PBEsol ΔSCF on r2SCAN+rVV10 geometries predicts that a surface O atom (bonded to Si, and to Zr of the adsorbate; 0.3 Å below the adsorbate-free surface's top heavy atom) beside the adsorbed product of the step O-Zr(NMe2)3* + NH3 → O-Zr(NH2)(NMe2)2* + HNMe2 (earlier: Zr(NMe2)4 binds at O-H and loses NMe2 as HNMe2) on α-cristobalite SiO2(101) with 4.9 single silanols per nm² (coverage 0.61 per nm²) (remark: its lab check passed, but had no case like this; the product may have lower forms) has an E_B(O 1s) (adsorbate-free surface E_vac = 0, calibrated to one experimental line) of 536.32 eV and a ΔBE(O 1s) vs. the substrate peak of -1.63 eV.
CCSD(T)//ωB97X-D3(BJ) predicts that the dissociation of CrO2F2 into CrO2F and F in the gas phase (remark: not checked against measurements; some of this molecule's thresholds have a large triples correction; spin-contaminated) has a BDE(0 K) of 4.75 eV.
PBE0-D3(BJ)//ωB97X-D3(BJ) predicts that dissociative ionization of gaseous WI2 into WI + I⁺ + 2 e⁻ by electron impact (remark: not checked against measurements; includes a large, rough spin-orbit shift) has a 0 K thermochemical threshold energy of 13.55 eV.
r2SCAN-D4//PBE0-D3(BJ) gives the gas-phase reaction BiH2(NEt2) → BiH2(NHEt) + C2H4 (remark: not checked against measurements) a reaction enthalpy at 298 K of 76.1 kJ mol⁻¹.
HSE06 on r2SCAN+rVV10 geometries gives polar orthorhombic (Pca21) HfO2 with Si on 6.25% of the cation sites ((001) film at -2% biaxial strain, one quasi-random Hf30Si2O64 cell, uniform polarization reversal through the tetragonal structure) (remark: the tetragonal structure is distorted) a calculated band-gap energy (at the transition state) of 6.01 eV.
HSE06 on r2SCAN geometries predicts that copper interstitial in amorphous Ta2O5 (q = +2, midgap Fermi level, mean over the most stable site in each supercell) (remark: not checked against measurements; a learned potential made the glass) has an E_sol (ref. free Cu atom) of -3.58 eV.
r2SCAN+rVV10 gives single Sc adatom on a free-standing pristine 1H-MoSe2 monolayer (adsorption minimum, periodically repeated 81-atom sheet) an E_HOMO − E_vac (atom side) of -3.84 eV and a lowest unoccupied level relative to vacuum on the atom side of -3.63 eV.
HSE06 ΔSCF on r2SCAN+rVV10 geometries gives a surface N atom (bonded to 2 Si, and to Hf of the adsorbate; 1.5 Å below the adsorbate-free surface's top heavy atom) beside the adsorbed product of the step N-H* + N-HfCl3* → (N)2HfCl2* + HCl (earlier: HfCl4 binds at N-H and loses Cl as HCl) on β-Si3N4(0001) with 6.0 NH2 and 6.0 NH per nm² (coverage 0.67 per nm²) (remark: its lab check passed, but had no case like this; the product may have lower forms) an E_B(N 1s) (adsorbate-free surface E_vac = 0, calibrated to one experimental line) of 399.89 eV and a ΔBE(N 1s) vs. the substrate peak of -0.55 eV.
r2SCAN + T-matrix and Boltzmann transport gives an Er-for-Sn substitution in cassiterite (stannic oxide) (net charge -1 per defect, number density 1 x 10^20/cm^3, scattering by free charge carriers excluded) (remark: this method missed its lab check on dopants that give free carriers; the defect's scattering is probably a little low) an average phonon-defect scattering rate at 1.5 THz of 1.6 ns⁻¹, an average phonon-defect scattering rate at 2 THz of 73 ns⁻¹, an average phonon-defect scattering rate at 3 THz of 49 ns⁻¹, an average phonon-defect scattering rate at 4 THz of 46 ns⁻¹, an average phonon-defect scattering rate at 6 THz of 56 ns⁻¹ and an average phonon-defect scattering rate at 8 THz of 62 ns⁻¹.
HSE06 on r2SCAN geometries predicts that an O atom (bonded to 1 In, 1 Ga and 2 Zn; 3.78 Å from the defect) at interstitial H (charge +1; as a hydroxyl; nearest metals In at 2.3 Å, Zn at 2.4 Å, Zn at 2.4 Å, Ga at 2.7 Å and In at 2.8 Å) in a-InGaZnO4 (cooling rate 3 K/ps) (remark: such values missed their lab check; a learned potential made the glass; includes a lasting rearrangement of the glass) has a ¹⁷O NMR quadrupolar coupling parameter C_Q of -2.64 MHz.
r2SCAN + Boltzmann transport with a constant mean free path predicts that FeB-type HfSi (r2SCAN-optimized geometry with lattice parameters b < c < a) (remark: this method missed its lab check) has a 1/(e·abs(mean R_H)) at 295 K of 0.594 ×10²² cm⁻³ and a Hall mobility μ_H at 295 K per nanometer of mean free path of 3.32 cm2/V·s.
HSE06 hybrid DFT gives a Hf atom (bonded to 7 O at 2.09 to 2.21 Å and 1 H at 2.46 Å; bonded to the added H; 4.0 Å into the orthorhombic Hf0.5Zr0.5O2 from the interface) at interstitial H (charge -1; 3.4 Å into the orthorhombic Hf0.5Zr0.5O2 from the interface) in a stack of layer of (100)-oriented o-Hf0.5Zr0.5O2 with an amorphous SiO2 underlayer (remark: one small model of the interface; the alloy is an ordered stand-in) an IAO partial charge on Hf in the ground state of 1.51 e.